DFT results

[LDA] HfPdAu [I4mm], fixed HfPdCu cell: theoretical band gap = 0.0 eV
[OFR2] Nb₆PdPt [Pm-3]: volume = 17 Å³/atom
[r²SCAN] W₂CoPd₂Si₄ [P3m1]: energy of formation = 0.2 eV/atom
[MACE-MPA-0 (machine-learned potential)] GaB4NP4 [R3m]: lowest optical phonon at the zone centre (negative if imaginary) = 74.89 cm⁻¹
[revTPSS] Ca2GeS4 [P21/m], +2.4% uniaxial strain along [001]: theoretical band gap = 2.4 eV
[optPBE-vdW] Pb₂Zr₃O₈ [C2/m], biaxially strained by +0.5% in the (010) plane: theoretical band gap = 3.3 eV
[PBEsol] CrWPt₆ [P-6m2]: elastic constant C33 = 426.6 GPa, elastic constant C44 = 69.17 GPa, largest spin moment on one atom = 2.811 μB, Poisson's ratio (Hill average) = 0.346, longitudinal speed of sound in a polycrystal = 4.570 km/s, transverse speed of sound in a polycrystal = 2.216 km/s
[r²SCAN] BaCaSn₂O₆ [R32]: theoretical band gap = 2.4 eV